With rVV10, we obtain for ZrI2Cl in Amm2 a density of states within about 0.4 eV of the Fermi level of 0.606 states/eV per atom.
With vdW-DF-C09, we obtain for V11Ir(0 0 1) in Immm, orthorhombic (6.2 Å thick film) (remark: doubtful: it includes the strain energy of another functional's geometry) a surface energy of 3.41 J/m2.
With SG4, we obtain for Y2Sc2Sb3Te in Cmmm, orthorhombic (remark: doubtful: it includes the strain energy of another functional's geometry) an energy of formation of -1.11 eV/atom.
Calculations on substitutional Ni on the Co site (Ni_Co) in CoGa2 in Fddd, orthorhombic (on 1 of 12 sublattice sites) with HSE06 (remark: doubtful: it includes the strain energy of another functional's geometry) yield a substitution energy of -1.02 eV.
Calculations on Hf6AuAs2 in P-62m, hexagonal with MACE-MPA-0 (machine-learned potential) yield a shear modulus (Hill average) of 54.45 GPa, a Young's modulus (Hill average) of 145.3 GPa, an elastic constant C11 of 208.1 GPa, an elastic constant C12 of 125.1 GPa, an elastic constant C13 of 115.3 GPa and an elastic constant C33 of 188.7 GPa.
With vdW-DF3-opt1, we obtain for the (100) surface of BaRh2GeP in I4mm (6.0 Å film) a density of states within about 0.2 eV of the Fermi level of 0.536 states/eV per atom.
With PBEsol, we obtain for the (11-20) surface of Y2Ga2Se in R-3m (4.1 Å film) a work function of 3.73 eV.
With PBEsol, we obtain for a neutral Se vacancy (site 3 of 3) in LaY4Se5 in R-3m (30-atom cell, from the pure elements) a defect formation energy of 4.27 eV.
With PBEsol+DMFT, we obtain for RhCo(1 1 0) in I41/amd, tetragonal (6.4 Å thick film) a largest lasting moment of a d shell in the paramagnet of 1.467 μB, a largest instantaneous moment of a d shell of 1.879 μB and a mass enhancement of the quasiparticles of 3.019.
With AM05, we obtain for a neutral La vacancy (site 1 of 2) in SrLa2HfO6 in R3 (40-atom cell) a net spin moment of the cell of 3 μB and a largest spin moment on one atom of 0.434 μB.
With r²SCAN, we obtain for a neutral Zr-on-Se antisite defect (Zr_Se) (4-fold site) in ScZr4Se8 in R-3m, rhombohedral (26-atom cell, μi = μi(pure element)) a defect formation energy of 3.87 eV.
With LDA, we obtain for ordered Ga0.75Al0.25N(0 1 0) in Cm, monoclinic (6.3 Å thick film) an electron affinity of 4.11 eV.
With r²SCAN, we obtain for a slab model of the (110) surface of MgZrPd2 (approximately 9 Å thick, with Ga on the outermost Mg sites) a calculated band gap of 0.00 eV.
Calculations on the (010) surface of Cu3Nb2O8 in P-1 (4.8 Å film) with r²SCAN (remark: not the ground state) yield an ionization energy of 8.19 eV.
Calculations on Cu3Al4 in R3m, rhombohedral with SCAN+rVV10 yield a calculated band gap of 0.00 eV.
Calculations on a neutral vacancy on the Mo sublattice (V_Mo) (next to 3 Se and 3 Te) in ordered MoS0.5SeTe0.5 in P-6m2, hexagonal (36-atom cell, μi = μi(pure element)) with LDA (remark: doubtful: it includes the strain energy of another functional's geometry) yield a defect formation energy of 4.08 eV.
With r²SCAN, we obtain for ScPtIn2(0 0 1) in Cmcm, orthorhombic (15.1 Å thick film) a calculated band gap of 0.00 eV.
Calculations on a sheet of Cu2CrS4 in I-42m (3 layers) with r²SCAN-L yield an ionization energy of 5.48 eV.
With r²SCAN+D3(BJ), we obtain for ordered Sn0.25Ge0.5Si0.25C in I-4, tetragonal a volume of 12.3 Å³/atom.
With MACE-MPA-0 (machine-learned potential), we obtain for YSn in P21/m, monoclinic a shear modulus (Hill average) of 39.18 GPa, a Young's modulus (Hill average) of 97.65 GPa, a Poisson's ratio (Hill average) of 0.246, a longitudinal speed of sound in a polycrystal of 4.320 km/s, a transverse speed of sound in a polycrystal of 2.507 km/s and an elastic Debye temperature of 273.9 K.
Calculations on NaMn3O6(0 1 0) in C2/m, monoclinic (4.2 Å thick film) with SOGGA yield an electron affinity of 4.99 eV.
Calculations on the (010) surface of InAl2Sb3 in Imm2 (20.0 Å film) with PBEsol yield an ionization energy of 4.71 eV.
Calculations on a neutral P self-interstitial (P_i) in Zr3Pd4P4 in Immm, orthorhombic (33-atom supercell) with r²SCAN (remark: doubtful: the cell, or its vacuum, may be too small for this result) yield a density of states within about 0.4 eV of the Fermi level of 0.358 states/eV per atom.
With r²SCAN, we obtain for SrSnS2(0 1 0) in Cm, monoclinic (5.9 Å thick film) an electron affinity of 1.87 eV.
Calculations on Hf substituting for Nb (15-fold site) in Nb5AlSn2 in C2/c (1 in 20) with r²SCAN+SOC (remark: doubtful: the cells may differ in a second way, such as a distortion that only some of them made, so their differences needn't come from the stated change) yield a density of states within about 0.4 eV of the Fermi level of 0.581 states/eV per atom.
With r²SCAN, we obtain for SnSeTe in Pnma, orthorhombic a volume of 34.0 Å³/atom.
With HSE06, we obtain for a neutral Ga vacancy (site 1 of 2) in SrPd2Ga in R-3m (48-atom cell) a density of states within about 0.4 eV of the Fermi level of 0.341 states/eV per atom.
Calculations on La3InSn3 in P-1, triclinic with BEEF-vdW yield a density of states within about 0.4 eV of the Fermi level of 0.757 states/eV per atom.
Calculations on NpTe(1 1 0) in Fm-3m, cubic (8.6 Å thick film) with r²SCAN yield a work function of 3.09 eV.
Calculations on ordered In0.3Ga0.1Al0.6As0.6Sb0.4 in C2, monoclinic with PBEsol yield an energy of formation of -0.21 eV/atom.
Calculations on a slab model of the (110) surface of Ti2TaIr (approximately 9 Å thick, with Ni on the outermost Ir sites) with GAM yield a calculated band gap of 0.00 eV.
With WC, we obtain for substitutional Sn on the Mg site (Sn_Mg) in MgAlB4 in P6/mmm, hexagonal (on 1 of 4 sublattice sites) a density of states within about 0.4 eV of the Fermi level of 0.110 states/eV per atom.